Within PET-MAD-S 1.6 (machine-learned potential), orthorhombic rubidium pentafluoroantimonate (Rb2SbF5) [Cmcm, #63] is found to have a formation energy per atom of -2.85 eV atom⁻¹.